DFT results

crystal & space group & case & theory & remark & result \\
\hline
amorphous SiO$_2$ surface bearing 4.1 OH groups per nm² & - & reaction MoF6 → MoF5* + F* at a full inhibitor layer of (dimethylamino)trimethylsilane (bound by SiMe3(NMe2) + H* → SiC3H9* + C2H7N; 2.8 per nm²), less one molecule per cell,, 1.45 nm² of surface per supercell & r2SCAN+rVV10 & not checked against measurements; one patch of a glass that a learned potential made; the slab has a lower form & energy of the adsorbed products relative to the separated reactants -0.76 eV \\
clean (0001) surface of ruthenium & - & (cyclopentadienyl)tris(dimethylamido)hafnium adsorbed on a full inhibitor layer of hexafluoroacetylacetone (enol) (bound by Hhfac → C5HO2F6* + ½ H2; 2.5 per nm²), less one molecule per cell,, 1.57 nm² of surface per supercell & r2SCAN+rVV10 & - & minimum C(molecule)–Ru(surface) distance 2.18 Å; shortest hafnium–fluorine distance, from the molecule to an inhibitor 2.36 Å; precursor Hf height relative to the top of the undisturbed layer (highest heavy atom) 0.5 Å; net Bader charge of the adsorbed molecule 0.51 e \\
polar Pca2₁ phase of HfO$_2$ with 6.25 cat.% Si & - & (001) film under 0% biaxial strain, one quasirandom Hf$_{30}$Si$_2$O$_{64}$ supercell, lowest of the unconstrained polarization-reversal paths found, 32 f.u. reversed & HSE06 on r2SCAN+rVV10 geometries & - & calculated bandgap (at the transition state) 6.16 eV \\
low-density amorphous InGaZnO$_4$ (4.75 g/cm³) & - & O atom (bonded to 1 In and 2 Ga; 3.30 Å from the defect) at interstitial H (charge -1; as H on metal; nearest metals In at 1.8 Å, Ga at 2.8 Å, In at 3.1 Å, In at 3.1 Å and Zn at 3.2 Å) & r2SCAN & not checked against measurements; a learned potential made the glass; usually not the lowest form at this charge; without the cell's charged background, about 0.2 eV higher per unit of positive charge; with the core hole its sign may differ & O 1s binding energy shift in the initial-state approximation, relative to the O mean in the pristine film -0.24 eV; O 1s binding energy shift without final-state effects, relative to the same atom in the absence of the defect -0.19 eV \\
H–Si(100)(2×1) with one Si–H bond per dimer atom & - & surface Si atom (bonded to 3 Si, and to Cl of the adsorbate; level with the adsorbate-free surface's top heavy atom) beside the adsorbed product of the step Si-H* + MoCl5 → Si-Cl* + MoHCl4, adsorption density 0.85 nm⁻² & r2SCAN on r2SCAN+rVV10 geometries & the product may have lower forms & Q$_{Bader}$ of Si (ground state) 0.53 e; QTAIM charge of Si in the presence of the core hole, including the hole's charge -0.55 e \\
Ir & Fm$\bar{3}$m, no. 225 & substitutional Ta atom (TaIr) & LAK + defect scattering theory & spin-orbit coupling would change it & residual resistivity increase per at.% of defects, dilute limit 2.84 μΩ cm per at.% \\
($\bar{2}$12)-oriented twin boundary within monoclinic HfO$_2$ & - & - & r2SCAN & not checked against measurements & W$_{sep}$ (perfect crystal, cleaved on the boundary planes) 3.31 J/m^2 \\
the gas-phase dissociative electron attachment e⁻ + GaO(OH) → GaO⁻ + OH & - & - & ωB97M-V//ωB97X-D3(BJ) & not checked against measurements & 0 K thermochemical threshold energy 1.15 eV \\
gas-phase dissociation EtOH → OEt + H & - & parent molecule: ethanol & PBE0-D3(BJ)//ωB97X-D3(BJ) & not checked against measurements; a structure keeps a stray imaginary mode & BDE at 0 K 4.16 eV \\
H impurity in a Σ3 [1$\bar{1}$0](112) symmetric tilt boundary of FCC Cu & - & interstitial solute, areal density 3.19 nm⁻² & r2SCAN & - & closest H-Cu approach 1.72 Å; Bader charge on the hydrogen solute -0.27 e; grain boundary expansion relative to the clean boundary, measured along the boundary normal 0.08 Å \\
bcc Mo(001)/Mo(001) interface with 6.7 × 10¹⁴ O atoms/cm² between the two sides & - & lower layer first, close-packed rows parallel & PBEsol & the same calculation in r2SCAN missed its lab check; an idealized interface & work of separation W$_{sep}$ at the weakest plane 4.32 J/m^2 \\
amorphous In-Zn oxide (In:Zn = 1:5) & - & O atom (bonded to 2 In and 2 Zn at 1.97 to 2.23 Å), defect-free, quenched sample 1 & HSE06 on r2SCAN geometries & such values missed their lab check; a learned potential made the glass & electric quadrupole coupling constant C_Q of the O-17 nucleus -1.81 MHz \\